According to r2SCAN+rVV10 with HSE06 band edges, a substitutional Nd impurity at the Sn site in TiSnO3 (space group P21/m, no. 11) (remark: further charges may be stable; 4f levels left out) has a (0/+1) level relative to the valence band maximum of 2.45 eV and a (0/+1) level's depth below the conduction band minimum of 0.63 eV.
At the r2SCAN with HSE06 band edges level, B vacancy in Sr3(BO3)P (space group P63/mmc) (remark: further charges may be stable) shows an E_ZPL (hole capture, initial charge -3) of 1.62 eV, a lattice reorganization energy λ (h⁺ capture, initial q = -3) of 0.71 eV, an average phonon energy ⟨ħω⟩ for hole trapping at a defect of charge -3 of 37 meV, a lower bound on the HR factor for hole capture at charge -3 of 19.2, a classical barrier for nonradiative hole capture in charge state -3 of 0.29 eV and a peak photon energy emitted if hole capture by the -3 charge state is radiative of 0.91 eV.
At the r2SCAN level, the (10-10) surface of Sm2Mn12P7 (space group P-6) (ending in Mn over P and Sm) shows a workfunction of 3.4 eV.
According to r2SCAN+rVV10, the (10-14) surface plane of Sb16 Se3 (space group R-3m) (top layer Sb, then Sb, Sb, Sb and Se) has an average surface energy of the two slab faces of 0.49 J/m^2 and an azimuthally averaged mean surface stress (tensile > 0) of 0.9 N/m.
According to HSE06, the (1 3 1) surface plane of Al2 S6 Si1 Sr1 (space group C2/c) (top layer S, then Sr, from the bulk band edges) has an electron affinity χ of 3.6 eV.
At the r2SCAN level, a small hole polaron in N8 Si6 Sr1 (space group Imm2) shows a trapping energy E_trap of 0.30 eV, a level energy relative to the VBM (E − E_VBM) of 1.08 eV, a lattice distortion energy of 0.78 eV and a hopping barrier of 0.12 eV.
At the r2SCAN level, the (1 1 0) surface plane of Ca1 H6 Ir1 Na1 (space group F-43m) (top layer 2 H, then NaCaIrH2, from the bulk band edges) shows an electron affinity χ of 2.5 eV.
At the r2SCAN level, the (0 1 1) surface plane of B1 K1 Li2 O3 (space group Pnma) (top layer Li, then K, from the bulk band edges) shows an electron affinity χ of -0.8 eV.